formula & symmetry & theory & remark & top optical phonon [cm⁻¹] \\
\hline
BaFeF5 & P21/c & r2SCAN+U & without LO-TO splitting & 568 \\
tetragonal Hf2Ni2AlBi & I-42d & r2SCAN & without LO-TO splitting & 326 \\
tetragonal Ba2AgPuO6 & I4/m & r2SCAN & has imaginary modes; without LO-TO splitting & 642 \\
cubic Nd4Sb3 & I-43d & r2SCAN+rVV10 & without LO-TO splitting & 154 \\
VMoO5 & P4/n & r2SCAN+U+rVV10 & without LO-TO splitting & 962 \\
orthorhombic Ag2GeTeS2 & Imm2 & r2SCAN+rVV10 & without LO-TO splitting & 399 \\
rhombohedral MgMnF6 & R-3 & r2SCAN+U & without LO-TO splitting & 649 \\
rock-salt YAs & Fm-3m & r2SCAN & without LO-TO splitting & 176 \\